First-principles data

We ran HSE06 on interstitial hydrogen near the Si2N2O/Si(001) heterointerface (depth 1.3 Å in Si (interface 2), bonded to 2 Si in charge state +1 and to 1 Si in charge state -1) (remark: one site in one model; this method missed its lab check; includes rebonding) and found that its vertical CTL (0 → +1) referenced to the Si VBM is 0.23 eV, its E_rel (q: 0 → +1, after the vertical transition) is 0.63 eV and its ΔQ (+1/0) is 3.0 amu^½ Å. When an O atom (bonded to 4 Zn at 1.92 to 2.11 Å) in amorphous Ga-Zn oxide (Ga:Zn = 1:2) (defect-free, quenched sample 7) is calculated with LAK on r2SCAN geometries (remark: such values missed their lab check; a learned potential made the glass), the nuclear quadrupole coupling constant C_Q of ¹⁷O is 1.61 MHz. When SiGe (F-43m) with Zn on 3.12% of the Ge sites (7.3×10²⁰ cm⁻³) (ordered alloy, periodic array of neutral dopants, at the undoped r2SCAN lattice, no spin-orbit coupling) is calculated with TASK on r2SCAN geometries (remark: not checked against measurements), the M_rms·V_cell for dopant scattering of holes (q = 0.57 Å⁻¹, states 0.34 eV from E_v) is 160 eV Å³. We ran r2SCAN+rVV10 on a Cl atom (bonded to Si, and to Ti of the surface; Cl-Si 2.17 Å, Cl-surface Ti 2.71 Å) of intact adsorbed SiMeCl3 on bare TiN (100) substrate (0.86 nm⁻² coverage) (remark: at best metastable, as a reacted form is lower) and found that its height z (z = 0 at the top heavy atom of the adsorbate-free surface) is 2.6 Å.